Computed values

The reaction InCH3(g) → InCH3* (adsorption of a growth species) on bare GaP (110) surface (in-plane supercell area of 1.25 nm²) was studied in r²SCAN+rVV10 (remark: charges from the smooth valence density), where its Bader charge of the adsorbed In atom equals 0.74 e and its Bader charge of the adsorbed C atom equals -0.38 e.